{"formula": "BeNa2Cl4", "sg": "Pna21", "xc": "r2SCAN", "remark": "without LO-TO splitting", "top optical phonon [cm-1]": 588}
{"formula": "LiMoS2", "sg": "P-1", "xc": "r2SCAN+rVV10", "static permittivity": 15.0}
{"formula": "zinc-blende HgSe", "sg": "F-43m", "xc": "r2SCAN+rVV10", "density [g/cm³]": 8.00, "energy above competing phases [meV/atom]": 24, "cohesive energy [eV/atom]": 1.95, "states at Fermi level [per eV per atom]": 0.01, "experiment": "density 8.25 g/cm³ (300 K), cohesive energy 1.82 eV per atom (298 K)"}
{"formula": "GeNF", "sg": "P213", "xc": "r2SCAN", "density [g/cm³]": 5.12, "cohesive energy [eV/atom]": 4.27}
{"formula": "FeCaLiAs2", "sg": "Cmc21", "xc": "r2SCAN", "density [g/cm³]": 4.20, "cohesive energy [eV/atom]": 3.60}
{"formula": "PdCaAs", "sg": "Pnma", "xc": "r2SCAN", "volume [Å³/atom]": 19.7}
{"formula": "HfZrPdN", "sg": "Cmcm", "xc": "r2SCAN, from the Fermi surface", "mean plasma frequency [eV]": 3.73}
{"formula": "InNaTe2", "sg": "R-3m", "xc": "r2SCAN+rVV10", "net moment [μB/atom]": 0.00}
{"formula": "HfTa8", "sg": "I4/mmm", "xc": "r2SCAN", "energy of formation [eV/atom]": 0.04}
{"formula": "BeIr2LuB", "sg": "P4/nmm", "xc": "r2SCAN", "net moment [μB/atom]": 0.00}
{"formula": "La3Ge", "sg": "Cmcm", "xc": "anisotropic Eliashberg theory in PBEsol", "superconducting temperature by anisotropic Eliashberg theory [K]": 5.9}
{"formula": "Nb3ErC4", "sg": "R-3m", "xc": "r2SCAN with the coupling to phonons", "Sommerfeld coefficient γ in r2SCAN [mJ/(mol K²)]": 14.58}
{"formula": "Fe4ZnB4", "sg": "P-4m2", "xc": "r2SCAN", "volume [Å³/atom]": 8.7}
{"formula": "Ge6HBr5", "sg": "P3m1", "xc": "vdW-DF-cx", "net moment [μB/atom]": 0.00}
{"formula": "AlLaBa2O5", "sg": "Fmmm", "xc": "r2SCAN", "volume [Å³/atom]": 15.8}
{"formula": "Hf6ZnSb2", "sg": "P-62m", "xc": "r2SCAN", "energy of formation [eV/atom]": -0.48}
{"formula": "NaCa2AgAs2", "sg": "Pmc21", "xc": "HSE06", "net moment [μB/atom]": 0.00}
{"formula": "Ni3ZnNa2O8", "sg": "C2/m", "xc": "r2SCAN+U", "volume [Å³/atom]": 11.0}
{"formula": "Rh2CaB2N", "sg": "I4/mmm", "xc": "linear response in PBEsol", "electron-phonon coupling λ": 0.35}
{"formula": "LiScHf2N4", "sg": "I-4m2", "xc": "PBEsol, fully quasi-harmonic", "mean linear thermal expansion at 300 K in the full quasi-harmonic approximation by PBEsol [10⁻⁶/K]": 10.2}
{"formula": "Ba3SnSi2O9", "sg": "C2/c", "xc": "DD-r2SCANH with spin-orbit coupling", "theoretical band gap [eV]": 6.69}
{"formula": "Cu2BaSb2", "sg": "P4/nmm", "xc": "r2SCAN+rVV10", "share of sunlight that a flat surface absorbs [%]": 49, "plasmonic quality −ε1/ε2 at 1550 nm": 1.32, "reflectance at 1550 nm [%]": 80, "transmittance of daylight through a film 10 nm thick [%]": 34, "contrast of the reflectance between polarisations at 1550 nm [points]": 15, "ratio of the second-greatest to the greatest of the three principal plasma energies": 1}
{"formula": "NiLi2H5", "sg": "P4/mmm", "xc": "r2SCAN, harmonic", "lowest optical phonon at Γ (negative if imaginary) by r2SCAN [cm⁻¹]": 151, "highest phonon at Γ without the LO shift by r2SCAN [cm⁻¹]": 1914, "lowest phonon among the waves that double the cell (negative if imaginary) by r2SCAN [cm⁻¹]": -52, "most imaginary phonon (negative, or 0 if there is none) by r2SCAN [cm⁻¹]": -52, "top of the phonon spectrum by r2SCAN [cm⁻¹]": 1945}
{"formula": "Li7Si2", "sg": "Fm-3m", "xc": "r2SCAN", "energy of formation [eV/atom]": 0.17}
{"formula": "MnLi2Br6", "sg": "P-31m", "xc": "r2SCAN+U", "density [g/cm³]": 4.13, "energy above competing phases [meV/atom]": 175, "states at Fermi level [per eV per atom]": 0.74}
{"formula": "PdLi3H3", "sg": "P4/mmm", "xc": "phonons alone in r2SCAN, at 300 K", "mean free path of electrons at 300 K in r2SCAN [nm]": 35.3}
{"formula": "AgNa5Te3", "sg": "Imm2", "xc": "PBEsol", "net moment [μB/atom]": 0.00}
{"formula": "Au4Ti", "sg": "I4/m", "xc": "r2SCAN", "remark": "the magnetic order is undecided", "size of the spin polarisation at Fermi level [%]": 45}
{"formula": "Pt2LaBaSb2", "sg": "P-3m1", "xc": "r2SCAN", "energy of formation [eV/atom]": -1.24}
{"formula": "PtGeSe", "sg": "Pca21", "xc": "r2SCAN", "density-of-states mass of the electrons [mₑ]": 0.47, "electron mass in the lightest direction [mₑ]": 0.15, "electron mass in the heaviest direction [mₑ]": 0.25, "electrons' distance to the next band at their edge [eV]": 0.63, "density-of-states mass of the holes [mₑ]": 1.01, "hole mass in the lightest direction [mₑ]": 0.25}
{"formula": "W7Ba5Rb4O28", "sg": "P2", "xc": "r2SCAN", "net moment [μB/atom]": 0.00}
{"formula": "Sr2MgPt2", "sg": "Immm", "xc": "PBEsol", "phonon-limited resistivity at 300 K along the best direction [μΩ cm]": 9.93, "ratio of the highest to the lowest resistivity by direction": 1.78, "phonon-limited resistivity at 77 K by Ziman's formula [μΩ cm]": 2.38, "rise of the phonon-limited resistivity with temperature at 300 K [% per K]": 0.35, "Drude lifetime of the electrons at 300 K [fs]": 20.2, "plasma energy in PBEsol [eV]": 4.53}